Simulation summary

compound, symmetry, theory, calculated minimum direct band gap [eV]
Al₂B₄N₃P₃, C222, CAM-B3LYP, 4.339
HIRb₂Se, P2₁/m, hybrid DFT (HSE06), 4.014